At the ωB97X-D3(BJ) level, gaseous W(CO)4(thf)⁻ (doublet, anion of: tetracarbonyl(tetrahydrofuran)tungsten) shows a min. W-C distance (centre to ligand) of 1.930 angstrom, a maximum W–C distance (central atom to ligand) of 2.028 angstrom, a center-to-ligand W-O separation of 2.338 angstrom, a smallest C–W–C valence angle of 87 °, a ∠(C–W–C)_max of 164 ° and a θ_min(C–W–O) of 90 °.